Task: estimate the DFT-PBEsol result for the neutral F interstitial (F_i) in Y3ScO6 in #36 (40-site supercell).
Answer: net spin magnetization integrated over the cell 0.987 μ_B and maximum site-projected spin moment 0.141 μ_B

Task: estimate the MGGAC result for Fe substituting for Al (6-fold site) in sillimanite (Al2SiO5) in Pnma (1 in 8).
Answer: net spin magnetization integrated over the cell 5.002 μ_B and maximum site-projected spin moment 4.256 μ_B